Computed values

r2SCAN meta-GGA predicts that a neutral O vacancy in Mg2V2O7 (P-1) (site 2i at 0.32 0.26 0.23, O-rich) has a formation enthalpy of 3.84 eV.
r2SCAN meta-GGA predicts that a (100) slab of tetragonal CoPd2Pt (P4mm) (PdPt termination above CoPd) has an electron work function of 4.74 eV.
r2SCAN meta-GGA gives a (10-10) slab of hexagonal La3PdAg2In3 (P-62m) (La termination above Ag) a surface energy σ of 1.00 J m⁻².
HSE06 hybrid DFT gives a (101) slab of scheelite-type yttrium orthovanadate (Y termination above O, from the bulk band edges) an IP of 6.86 eV.